Compound & Space group & Case & Theory & Remark & Work function [eV] \\
\hline
HfIn2 & Cmmm & (010) surface, 20.2 Å film & DFT (LDA) & - & 4.20 \\
MgNi2Al & Fm-3m & (110) surface, 4.1 Å film & HISS & - & 3.80 \\
Y$_2$Pt$_2$Sn(100) surface & P4/mbm & 11.4 Å thick film & DFT (LDA) & - & 3.46 \\
Hf5C4N & C2/m & (100) surface, 18.7 Å film & DFT (r2SCAN) & - & 4.12 \\
Ti$_4$MoC$_4$(001) surface & I4/m & 6.5 Å thick film & DFT (r2SCAN) & - & 4.08 \\
GdRhSi & Pnma & (110) surface, 3.7 Å film & HISS & - & 3.32 \\
Fe$_2$CoPt$_3$(001) surface & P2/m & 13.0 Å thick film & hybrid DFT (HSE06) & - & 4.79 \\
YIrO$_4$(001) surface & P2$_1$/c & 10.8 Å thick film & DFT-PBEsol & - & 4.71 \\
Hf$_3$Si(100) surface & I4/mmm & 8.2 Å thick film & DFT (r2SCAN) & - & 3.93 \\
LuScO2 & R-3m & (11-20) surface, 6.9 Å film & DFT (r2SCAN) & - & 2.58 \\
Ag$_3$SeF$_2$(010) surface & Immm & 7.7 Å thick film & hybrid DFT (HSE06) & doubtful & 5.35 \\
TaNb$_2$W$_2$Mo(100) surface & Cmmm & 9.6 Å thick film & DFT (r2SCAN) & - & 3.83 \\
YCoAl$_2$ & - & (001)-cut slab, thickness of about 14 Å, with substitution of the outermost Al by Ga & DFT (r2SCAN) & - & 4.29 \\
IrNi$_5$Zn$_6$(010) surface & Cmmm & 18.3 Å thick film & HSE12s & - & 4.51 \\
ScHf$_3$Te$_8$ & C2/m & freestanding sheet, 2L & r2SCAN-L & doubtful & 5.44 \\
NiAu$_4$Zn$_3$(110) surface & P4/mmm & 8.8 Å thick film & DFT (r2SCAN) & - & 4.86 \\